DFT results

crystal	space group	case	experimental value	method	result
BN	Fmm2	-	BN (hexagonal, P63/mmc): band gap = 5.9 eV (direct)	HSE06 hybrid DFT	computed band gap 4.68 eV
TaGaSi	Cmcm	-	-	HSE06 hybrid DFT	computed band gap 0.00 eV
D019 Co3Pt	-	-	-	r2SCAN meta-GGA	shear modulus G 97 GPa; Young modulus 256 GPa
Hf3ZrO6	Cmm2	(201) face	-	r2SCAN meta-GGA	surface energy σ 1.55 J/m^2